| compound | symmetry | system | theory | calculated largest E$_g$ near the Fermi energy [eV] | calculated ε(lowest unoccupied) − ε(highest occupied) [eV] |
|---|---|---|---|---|---|
| Ge1 Hf1 Ni1 | F$\bar{4}$3m | neutral vacancy on the Ni sublattice, 24-atom cell | r²SCAN | 0.235 | 0.235 |